Simulation summary

crystal; symmetry; method; result; expt.
Hf3Mn2Au; P4/mmm, no. 123; r2SCAN; "average Hf Bader charge 1.11 e; average Mn Bader charge -0.89 e; average Au Bader charge -1.55 e"; -
ordered Li2Mg0.5Zn0.5Pt; P-4m2, no. 115; r2SCAN; "average atomic basin volume of lithium from Bader analysis 3.4 Å3; average atomic basin volume of magnesium from Bader analysis 7.1 Å3; average atomic basin volume of platinum from Bader analysis 38.8 Å3; average atomic basin volume of zinc from Bader analysis 16.5 Å3"; -
Pt2Ag3; R-3m; r2SCAN; "modulus of rigidity 53.0 GPa; elastic modulus (E) 144 GPa; Poisson's ratio ν 0.35; density ρ 14.7 g cm⁻³; bulk modulus of elasticity 164 GPa; A^U 1.6"; -
NiPd2Zn3; P4/mmm, no. 123; r2SCAN; "hyperbolic spectral bandwidth Δ(ħω) 0.00 eV; mean imaginary part of the interband dielectric function from 800 to 2500 nm 19"; -
Li3BO3; P2_1/c, no. 14; r2SCAN; valence-band separation Ev1 − Ev2 0.03 eV; -
orthorhombic Ni3(AsO4)2; -; HSE06; computed band gap 4.16 eV; -
Ba6RhP2; C2/m, no. 12; r2SCAN+rVV10; "per-atom electron population of the occupied Ba(5p) states 6.0; DOS-weighted average of E − EF over occupied Ba 5p states -14.05 eV; per-atom electron population of the occupied Rh(4d) states 9.1; DOS-weighted average of E − EF over occupied Rh 4d states -1.77 eV; per-atom electron population of the occupied P(3p) states 5.0; DOS-weighted average of E − EF over occupied P 3p states -1.82 eV"; -
trigonal Fe3B7O13Cl boracite; -; r2SCAN+U shifted to the HSE06 gap; "n∞ 1.74; high-frequency dielectric constant ε∞ 3.03; n at 589 nm 1.76; long-wavelength Δn 0.022; double refraction for 589 nm light 0.023; Abbe no. 58"; refractive index = 1.755 (congolite, at 589 nm, in the basal plane)
Ba4InSbO8; Cmmm, no. 65; HSE06; computed band gap 4.22 eV; -
La6GeSb2S3; C2/m, no. 12; r2SCAN+rVV10; "reflectance at 450 nm 32 %; reflectance at 550 nm 30 %; reflectance at 633 nm 29 %; reflectance at 650 nm 29 %"; -
TbCuSnS3; P2_1/m, no. 11; r2SCAN; valence-band separation Ev1 − Ev2 0.06 eV; -
ZrPt9Al2; P4/mmm; r2SCAN; "N_4d(EF) of Zr in states/(eV·Zr atom) 0.17; N_5d(EF) of Pt in states/(eV·Pt atom) 0.65; N_3p(EF) of Al in states/(eV·Al atom) 0.056"; -